Simulation summary

Calculations on Pb₂MnF₆ (Cmce) with r2SCAN+U yield an E_f of -2.68 eV per atom.
With HSE06, we obtain for LaGdF₆ (P6̄m2) an E_f of -4.25 eV per atom.
With HSE06, we obtain for Li₂AgBi (F4̄3m) an E_f of -0.43 eV per atom.
With r2SCAN, we obtain for Y₂MgGe₂ (Immm) an E_f of -0.77 eV per atom.
Calculations on BaO₂H₂(O₂) (C2/c) with r2SCAN yield an E_f of -1.18 eV per atom.
With r2SCAN, we obtain for RbPbF₃ (P2₁/c) an E_f of -2.66 eV per atom.
Calculations on Tl3Hg2ScO3 (P21/m) with r2SCAN+rVV10 yield an E_f of -1.40 eV per atom.
Calculations on Li₂InAlS₄ (I4̄) with r2SCAN yield an E_f of -1.30 eV per atom.
Calculations on RbNbN₂ (I4̄2d) with PBE yield an E_f of -0.80 eV per atom.
Calculations on Cs₃TeCl (P6₃/mmc) with r2SCAN+rVV10 yield an E_f of -1.65 eV per atom.
With PBE, we obtain for SrRhSn2 (Cmcm) an E_f of -0.63 eV per atom.
Calculations on EuSi (Cmcm) with r2SCAN yield an E_f of -0.68 eV per atom.
Calculations on Na₂NiPdF₆ (R3) with r2SCAN yield an E_f of -2.30 eV per atom.
Calculations on AuAsF₈ (P1̄) with r2SCAN+D4 yield an E_f of -1.79 eV per atom.
Calculations on Li₃Sr₃Ni₄N₄ (Immm) with r2SCAN yield an E_f of -0.57 eV per atom.
With r2SCAN+D4, we obtain for LiLaP₂Se₆ (R3) an E_f of -0.89 eV per atom.
Calculations on Li₂MnCl₄ (I4/mmm) with r2SCAN+U+rVV10 yield an E_f of -1.86 eV per atom.
With PBE, we obtain for LiBC (P6₃/mmc) an E_f of -0.38 eV per atom.
Calculations on Fe₃Ni₃Ge₂ (P4̄m2) with r2SCAN yield an E_f of -0.14 eV per atom.
With r2SCAN, we obtain for BeIn₂S₄ (Fd3̄m) an E_f of -0.81 eV per atom.
Calculations on K₃CrSe₄ (Fmm2) with r2SCAN yield an E_f of -1.01 eV per atom.
With HSE06, we obtain for RbK₃Cl₄ (Pm3̄m) an E_f of -2.08 eV per atom.
With r2SCAN+rVV10, we obtain for TaNBr (P2₁/m) an E_f of -1.19 eV per atom.
Calculations on Tl₂MgHfS₄ (C2/c) with r2SCAN+rVV10 yield an E_f of -1.29 eV per atom.